Calculated properties

[DFT-HSE06] Zn2GaSbN4 (I-4): computed electronic band gap = 1.8 eV
[DFT-HSE06] TaBO4 (I41/amd): computed electronic band gap = 5.2 eV
[DFT-HSE06] trigonal Br9 Cs3 Sn2 (P-3m1, #164): computed electronic band gap = 1.1 eV
[DD-r2SCANH with spin-orbit coupling] CuPN2 (R-3m): computed electronic band gap = 1.5 eV
[optB86b-vdW] TeO2 (P21/c): computed electronic band gap = 2.2 eV [observed: TeO2 (amorphous): optical gap 3.79 eV (UV optical absorption)]
[DFT-r2SCAN] rhombohedral Ba1 O6 Sn1 Ti2 (R3m, #160): computed electronic band gap = 1.9 eV
[DFT-HSE06] monoclinic Cd4 Li14 O9 (C2/m, #12): computed electronic band gap = 0.3 eV
[DFT-r2SCAN] WTcSb (F-43m): computed electronic band gap = 0.0 eV
[DFT-HSE06] hexagonal Cd1 Rb1 Sb1 (P6_3/mmc, #194): computed electronic band gap = 0.7 eV
[vdW-DF3-opt2] rhombohedral Cl3 Ga1 Mg1 (R-3, #148): computed electronic band gap = 3.4 eV
[r2SCAN+rVV10] cubic Ru3 V4 W1 (Im-3m, #229): computed electronic band gap = 0.0 eV
[r2SCAN+rVV10] CsZn2AsH2 (P-3m1): computed electronic band gap = 1.2 eV
[DFT-r2SCAN] monoclinic Au1 Ir2 S4 (P2/m, #10): computed electronic band gap = 0.0 eV
[DFT-HSE06] CaZnOSe (P63mc): computed electronic band gap = 3.2 eV
[DFT-r2SCAN] rock salt MgS: computed electronic band gap = 3.5 eV
[r2SCAN+U+rVV10] orthorhombic Br1 Cr1 O1 (Pmmn, #59): computed electronic band gap = 1.5 eV